Calculated properties

Q: What does HSE06 ΔSCF on r2SCAN+rVV10 geometries give for an O atom (in C4H11OSi; bonded to C and Si; accepting 2 H bonds from O) of the adsorbed product of the step O-H* + SiMe3(OEt) → O-SiMe2(OEt)* + CH4 on α-cristobalite SiO2(101) with 4.9 single silanols per nm² (coverage 0.61 per nm²) (remark: not checked against measurements; the product may have lower forms)?
A: The core-level O 1s binding-energy shift (relative to O bonded to C and Si in gaseous SiMe3(OEt)) is 1.00 eV.